gaseous Hf(iPr)Cl3⁺, doublet, cation of: trichloro(isopropyl)hafnium / ωB97X-D3(BJ) / Hirshfeld partial charge on hafnium 0.73 e / Hirshfeld charge of the iPr ligand 0.53 e / Hirshfeld net atomic charge on each chlorine -0.09 e / Hirshfeld N$_{α}$ − N$_{β}$ for the Hf atom 0.18 / Hirshfeld spin population on the isopropyl ligand 0.80 / Hirshfeld spin on each Cl 0.00
a-InGaO (In:Ga = 2:1), Ga atom (neighbours O at 1.82, 1.84, 1.85 and 1.88 Å; nearest metal In at 3.05 Å; 4.75 Å from the defect) at an O vacancy (charge +1; the missing O was bonded to 2 In and 2 Ga; nearest metals Ga at 1.8 Å, In at 2.5 Å, Ga at 2.6 Å, In at 2.8 Å and Ga at 3.4 Å) / LAK on r2SCAN geometries (remark: a learned potential made the glass; it may ionize in a larger cell; this form is never the stable one in HSE06) / N$_{s}$↑ − N$_{s}$↓ in the atom's PAW sphere 0.006 electrons / l = 1 projected spin population in the atom's PAW augmentation sphere 0.005 electrons / spin-up minus spin-down d occupation in the atom's PAW sphere 0.001 electrons
Al3Sc (space group Pm-3m), S on Al's site / r2SCAN / point-defect relaxation volume from a 216-site supercell calculation 2.0 Å³ / shortest defect–Al distance 2.65 Å / displacement of the S defect atom from its site center 0.52 Å / QTAIM charge of the S defect atom -1.68 e
rutile TiO2 with 2 Ga for Ti and 1 O vacancy in 8 formula units, lowest arrangement found, (110) film clamped to the lattice of MoO2, space group P1, the ideal rutile cell's axes a ≤ b / r2SCAN+rVV10 (remark: not checked against measurements; for one orientation of the dopants; from finite fields, so perhaps 2-3% low) / electronic dielectric constant along a 4.93 / ε$_{∞}$ along b 4.92 / optical permittivity ε$_{∞}$ along c 5.77
atomic C adsorbed on Al-terminated θ-CuAl2(001) precovered with 10.9 O per nm², 1.46 nm² of surface per periodic cell / rev-vdW-DF2 (remark: this method missed its lab check on clean surfaces; the surface itself rearranges; the layer rearranges into a higher form than its reference, and a lower one may exist; the layer has a lower arrangement that the search missed; may include a further rebuilding of the surface) / formation energy (reference species: CH$_{4}$(g), H$_{2}$(g)) 1.65 eV / weakening of adsorption relative to the clean surface (positive if weaker) -0.30 eV
gaseous MoOClF3 / ωB97X-D3(BJ) / μ$_{tot}$ 0.51 D
gas-phase dissociative ionization e⁻ + GaCl2(SMe) → GaCl2⁺ + SMe + 2 e⁻ / CCSD(T)//ωB97X-D3(BJ) (remark: not checked against measurements) / minimum energy thermochemically required for the reaction at 0 K 11.46 eV
Re + Pt system (two neutral atoms in free space), lowest-lying state found, central collision (b = 0), energy in the centre-of-mass frame / scalar-relativistic LDA (remark: not checked against measurements; lacks spin-orbit coupling, which matters here) / internuclear separation at closest approach for E = 1 eV 1.777 Å / internuclear separation at closest approach for E = 3 eV 1.725 Å / internuclear separation at closest approach for E = 10 eV 1.606 Å / internuclear separation at closest approach for E = 30 eV 1.442 Å / internuclear separation at closest approach for E = 100 eV 1.219 Å
the gas-phase reaction Ge(NEt2)4 → Ge(NEt2)3 + NEt2 / a collision-limit estimate on ωB97M-V//PBE0-D3(BJ) (remark: not checked against measurements) / log10 of an upper bound on the high-pressure rate constant in s⁻¹ at 200 °C -12.3 / log10 of an upper bound on the high-pressure rate constant in s⁻¹ at 300 °C -6.4 / log10 of an upper bound on the high-pressure rate constant in s⁻¹ at 400 °C -2.3
m-HfO$_{2}$ (P21/c) with Zr on 50% of cation sites, dopants filling adjacent cation planes in turn normal to the polar-phase b axis, relaxed lattice, Hf$_{16}$Zr$_{16}$O$_{64}$ simulation cell / r2SCAN+rVV10 / density ρ 8.000 g/cm³ / effective polar phonon frequency 348 cm⁻¹
the gas-phase ligand exchange Rh(CH2CHCH2)(CO)2 + Zn(C2H5)2 → Rh(C2H5)(CO)2 + Zn(CH2CHCH2)(C2H5) / collision-limit rate theory on PW6B95-D3(BJ)//ωB97X-D3(BJ) (remark: not checked against measurements; no saddle was found, and the real rate may be far lower; one step's saddle wasn't found in DFT) / common logarithm of an upper bound on the second-order rate coefficient in cm³ molecule⁻¹ s⁻¹ at 100 °C in the infinite-pressure limit -21.9 / common logarithm of an upper bound on the second-order rate coefficient in cm³ molecule⁻¹ s⁻¹ at 200 °C in the infinite-pressure limit -19.1 / common logarithm of an upper bound on the second-order rate coefficient in cm³ molecule⁻¹ s⁻¹ at 300 °C in the infinite-pressure limit -17.3 / common logarithm of an upper bound on the second-order rate coefficient in cm³ molecule⁻¹ s⁻¹ at 400 °C in the infinite-pressure limit -16.0
cubic Y$_{2}$O$_{3}$, $\mathrm{Ta_{Y}}$ center, Wyckoff 24d, CN = 6 (O), d$_{avg}$ = 2.28 Å / HSE06 (remark: spin-orbit coupling matters here, and is left out; less sure for a partly filled d or f shell; the carriers may be the host's own; a charge may not be stable; the host's gap may be too narrow) / ε(−1/0) − E$_{v}$ 5.20 eV / E$_{c}$ − ε(−1/0) 0.46 eV
lone Ga atom on a substrate-free pristine GaSe single layer / HSE06+rVV10 on r2SCAN+rVV10 geometries (remark: the same calculation in r2SCAN+rVV10 missed its lab check; may not be converged) / E$_{b}$ at the lowest-energy site, relative to the free atom (positive = bound) 0.81 eV / transition-state energy for penetration relative to the free atom 0.71 eV
C in place of one Ru atom in the top plane of the Al/Ru-terminated RuAl(110) surface, C relaxes off the site / RPBE on rescaled rev-vdW-DF2 geometries (remark: the same calculation in rev-vdW-DF2 missed its lab check on pure metals) / ΔE$_{f}$(C_Ru) vs. CH$_{4}$(g) − 2 H$_{2}$(g) and solid Ru 2.76 eV / segregation energy E$_{seg}$ with respect to the same type of site at a depth of 4.2 Å (negative if this site is favoured) -1.47 eV
Si-Si bond cleavage in SiH$_{2}$(SiH$_{3}$)-SiH$_{3}$ (a cluster model of silicon) by HCl in aqueous solution, 3 more waters included explicitly, 1 mol dm⁻³ etchant with its components already associated, proceeds directly with no adduct / DLPNO-CCSD(T)/CBS//B3LYP-D4 plus ωB97M-V/SMD solvation (remark: this method missed its lab check) / Gibbs free energy barrier at 25 °C (largest rise from the reactants or any preceding minimum) 135.2 kJ/mol / lg(k/s⁻¹) per bond from Eyring theory at 25 °C and c(preassociated etchant) = 1 mol/L -10.9
hexagonal ZrB$_{2}$ (space group #191), $\mathrm{Va_{Zr}}^{×}$ center, Zr chemical potential set to that of the pure element / r2SCAN+rVV10 on rescaled r2SCAN geometries (remark: not checked against measurements) / energy of formation 5.39 eV
amorphous multicomponent oxide with In, Ga and Zn cations in a mole ratio of 4:2:3, Zn atom (bonded to 4 O; 2.89 Å from the defect) at an O vacancy holding one H (charge -1; as H on metal; the missing O was bonded to 1 In, 1 Ga and 2 Zn; nearest metals In at 1.4 Å, In at 2.1 Å, In at 2.1 Å, Zn at 3.0 Å and Ga at 3.4 Å) / r2SCAN (remark: such values missed their lab check; a learned potential made the glass; metals trap two of the electrons, and in HSE06 such forms are almost never as stable as charge +1) / nuclear quadrupole coupling constant C_Q of ⁶⁷Zn 36.9 MHz / asymmetry parameter η of the electric field gradient tensor 0.35
gas-phase unimolecular decomposition of the RuH(CO) cation to Ru(CO) + H⁺ / ωB97M-V//ωB97X-D3(BJ) (remark: not checked against measurements) / D(0 K) 8.37 eV
cubic Li$_{2}$IrIn (space group #216), r2SCAN lattice parameters and atomic positions / HSE06 + Boltzmann transport with a constant mean free path (remark: not checked against measurements) / Δρ$_{⊥}$/ρ$_{0}$ (orbital, averaged over three axes, Bλ = 100 T·nm) 0.56 % / Δρ$_{⊥}$/ρ$_{0}$ (orbital, averaged over three axes, Bλ = 1000 T·nm) 20 % / three-axis-averaged longitudinal orbital magnetoresistance at Bλ = 100 T·nm 0.23 % / three-axis-averaged longitudinal orbital magnetoresistance at Bλ = 1000 T·nm 5.5 %
amorphous multicomponent oxide with In, Ga and Zn cations in a mole ratio of 2:1:2, O atom (bonded to 2 In and 2 Ga; 3.21 Å from the defect) at interstitial H (charge +1; as a hydroxyl; nearest metals In at 2.5 Å, Zn at 2.7 Å, In at 2.8 Å, Ga at 2.9 Å and In at 3.1 Å) / HSE06 on r2SCAN geometries (remark: such values missed their lab check; a learned potential made the glass) / ¹⁷O quadrupolar coupling constant C_Q 4.67 MHz
amorphous Si$_{3}$N$_{4}$ film surface with NH$_{2}$ and NH site densities of 4.3 and 4.3 nm⁻², respectively, reaction benzaldehyde → C7H6O* (in which the surface's Si-N bond parts), 1.16 nm² supercell, gas pressure 10 Pa / transition-state theory on r2SCAN+rVV10 (remark: this method missed its lab check on sticking probabilities; its edge-sharing tetrahedra may be unusually reactive; one patch of a glass that a learned potential made; the product can fall back, so it assumes a further step that takes 1 s; the slab has a lower form) / log10(r$_{net}$ / s⁻¹) per site at 150 °C, competing reactions neglected -7.1 / log10(r$_{net}$ / s⁻¹) per site at 250 °C, competing reactions neglected -6.1 / log10(r$_{net}$ / s⁻¹) per site at 350 °C, competing reactions neglected -5.7 / log10(r$_{net}$ / s⁻¹) per site at 450 °C, competing reactions neglected -6.8
underdense amorphous InGaZnO$_{4}$ of density 4.75 g/cm³, Zn atom (bonded to 3 O; 3.82 Å from the defect) at an O vacancy (charge +2; the missing O was bonded to 3 In and 1 Ga; nearest metals In at 2.0 Å, Ga at 2.2 Å, In at 2.4 Å, In at 2.8 Å and Zn at 3.5 Å) / HSE06 on r2SCAN geometries (remark: such values missed their lab check; a learned potential made the glass) / nuclear quadrupole coupling constant C_Q of ⁶⁷Zn -48.6 MHz
3C-SiC (space group #216), $\mathrm{H_{i}}$–$\mathrm{Va_{C}}$ pair, 3C polytype, charge 0, spin 1/2, about C2v symmetry, nucleus: C with 4 Si at 1.89 Å, 1.89 Å from the atom with the most spin, mean of 2 alike / r2SCAN on HSE06 geometries / Voronoi spin population of the atom 0.049 electrons
polar orthorhombic (Pca21) Hf$_{0.5}$Zr$_{0.5}$O$_{2}$ with Y on 6.25% of the cation sites and compensating vacancies on 1.56% of the O sites, film constrained in plane to the (001) net of the polar phase, biaxially strained by +3%, own lowest-energy orientation, alloy modeled by one Hf$_{15}$Zr$_{15}$Y$_{2}$O$_{63}$ SQS / r2SCAN+rVV10 / effective number of nearest neighbors of O 3.3 / average first-shell bond length of O 2.149 Å
Ir_Ti substitutional defect in amorphous Ti$_{42}$C$_{17}$N$_{41}$, mean across local environments, one per site / RPBE on r2SCAN geometries (remark: not checked against measurements; a learned potential made the glass; sites were chosen for an easy hop of the host's atom) / hopping barrier to a neighbouring vacant Ti site 0.92 eV
P42/nmc-phase Hf$_{0.5}$Zr$_{0.5}$O$_{2}$ with 12.5% Gd and 6.25% Ti cation substitution, compensated by vacancies on 3.12% of the O sites, σ = 0, single SQS configuration, Hf$_{13}$Zr$_{13}$Gd$_{4}$Ti$_{2}$O$_{62}$ / r2SCAN+rVV10 (remark: the tetragonal cell is distorted, and is tetragonal only on average) / cell volume per cation 33.90 Å³
gas-phase dissociative electron attachment e⁻ + ZnCl(OEt) → Zn(OEt) + Cl⁻ / CCSD(T)//ωB97X-D3(BJ) (remark: not checked against measurements) / minimum energy thermochemically required for the reaction at 0 K 1.02 eV
AlEt3 adsorbed on α-quartz SiO2(0001) with 9.7 geminal silanols per nm², molecular adsorption, coverage 0.70 nm⁻² / ωB97M-V//r2SCAN+rVV10 (remark: the same calculation in r2SCAN+rVV10 missed its lab check; counts from the monomer, though the vapour can be largely dimers) / E$_{ad}$ (negative values indicate attraction to the surface) -1.22 eV
gas-phase reaction GaMe2(NEt2) → GaMe(NEt2) + Me / PBE0-D3(BJ) / Ga-C bond length to the leaving ligand in the reactant 1.957 Å / total Wiberg-Mayer bond order to the leaving ligand 0.89 / relaxed stretching force constant of the bond being broken 234 N/m / total Bader charge of the departing ligand in the reactant complex -0.42 e / electronic dissociation energy to unrelaxed fragments 363 kJ/mol
the transition state of the gas-phase ligand exchange Cu(Me-amd) + AlH3 → CuH + AlH2(Me-amd), singlet path, step 2 of 2; Me-amd: N,N'-dimethylacetamidinate / ωB97X-D3(BJ) / r_Al–N (bond formed during the reaction) 1.92 Å / bond order (Mayer) of the Al–N bond formed on going from reactants to products 1.00
gas-phase reaction Co(CO)2(NO)(CNMe) → Co(CO)2(NO) + CNMe, CNMe: methyl isocyanide / a collision-limit estimate on PBE0-D3(BJ) (remark: not checked against measurements; the functionals disagree widely) / log10 of an upper bound on the high-pressure rate constant in s⁻¹ at 200 °C 0.6 / log10 of an upper bound on the high-pressure rate constant in s⁻¹ at 300 °C 3.7 / log10 of an upper bound on the high-pressure rate constant in s⁻¹ at 400 °C 5.8
gas-phase ion-pair formation e⁻ + InCl3(PMe3) → InCl2(PMe3)⁺ + Cl⁻ + e⁻ / ωB97M-V//ωB97X-D3(BJ) (remark: not checked against measurements) / minimum energy thermochemically required for the reaction at 0 K 6.80 eV